First-principles data

1. orthorhombic InAuTe2 (space group Pccm, orthorhombic): PET-OMat-S+D3(BJ) (machine-learned potential) (remark: doubtful: it relaxed to a cell whose proportions differ from the given one's by over 8%) volume 31.1 Å^3/atom
2. tetragonal InCoLa5 (space group P4/mmm, tetragonal): r2SCAN volume 29.9 Å^3/atom
3. CsRbAg6Te4 (space group C2/m): HISS volume 39.3 Å^3/atom
4. tetragonal Pt2Fe (space group I4_1/amd, tetragonal): PBEsol volume 14.0 Å^3/atom
5. triclinic Co2Fe2Mo (space group P-1, triclinic): r2SCAN volume 12.3 Å^3/atom
6. tetragonal In4Ag3LiBa2 (space group P-4m2, tetragonal): PBEsol volume 26.0 Å^3/atom
7. PtAgBi2 (space group P-3m1): SOGGA volume 23.5 Å^3/atom
8. cubic Al8Ru3FeTi4 (space group P-43m, cubic): r2SCAN volume 14.1 Å^3/atom
9. Ca2Ag2BiSb (space group Pmc21): PBEsol0 volume 24.9 Å^3/atom
10. rhombohedral Hg3CdSe3S (space group R3m, rhombohedral): PET-MAD-S 1.6 (machine-learned potential) volume 28.6 Å^3/atom
11. orthorhombic Zn3MgCsAs3 (space group Pmm2, orthorhombic): PBEsol volume 23.4 Å^3/atom
12. monoclinic ZnMgSiO4 (space group Cm, monoclinic): PBEsol volume 11.2 Å^3/atom
13. orthorhombic AgYSi (space group Pnma, orthorhombic): r2SCAN volume 20.1 Å^3/atom
14. tetragonal AuPd5Mg4 (space group P4/mmm, tetragonal): PBEsol volume 15.6 Å^3/atom
15. cubic GaCuIrZr (space group F-43m, cubic): MACE-MPA-0 (machine-learned potential) volume 15.9 Å^3/atom
16. monoclinic Lu2Ba2O5 (space group C2/m, monoclinic): HSE06 volume 18.1 Å^3/atom
17. FeSeS (space group P21/c): r2SCAN volume 14.9 Å^3/atom
18. rhombohedral LaLiTe2 (space group R-3m, rhombohedral): PBEsol volume 30.3 Å^3/atom
19. CdBe2Se3 (space group Cc): r2SCAN volume 20.5 Å^3/atom
20. Cd4Se3S (space group P-43m): PET-MAD-S 1.6+D3(BJ) (machine-learned potential) volume 27.5 Å^3/atom
21. monoclinic Cs4TeSSe4 (space group Cm, monoclinic): MS0 volume 40.8 Å^3/atom
22. orthorhombic AlRu4Ti3 (space group Pmmm, orthorhombic): r²SCAN+SOC volume 14.1 Å^3/atom
23. monoclinic ordered PtTe0.375Se0.625 (space group Cm, monoclinic): rev-vdW-DF2 volume 21.1 Å^3/atom
24. monoclinic InBiSb2Te6 (space group Pm, monoclinic): rev-vdW-DF2 volume 32.8 Å^3/atom
25. trigonal Pt2Rh7 (space group P-31m, trigonal): PBEsol volume 13.9 Å^3/atom
26. monoclinic Co2Ir4MoTa (space group Pm, monoclinic): r2SCAN volume 13.7 Å^3/atom
27. hexagonal IrSc6TeSe (space group P-62c, hexagonal): r2SCAN volume 21.2 Å^3/atom
28. monoclinic Ag2PtPdO4 (space group P2/m, monoclinic): PBEsol volume 13.1 Å^3/atom
29. orthorhombic CoMo (space group Pmma, orthorhombic): SevenNet-0 (machine-learned potential) volume 12.9 Å^3/atom
30. monoclinic Zn2NiY3 (space group P2/m, monoclinic): HSE06 volume 21.6 Å^3/atom
31. monoclinic Ni6Co3Mn (space group P2_1/m, monoclinic): PET-OMat-S (machine-learned potential) volume 11.1 Å^3/atom
32. orthorhombic InPd2Ni2Gd (space group Imm2, orthorhombic): PBEsol volume 15.9 Å^3/atom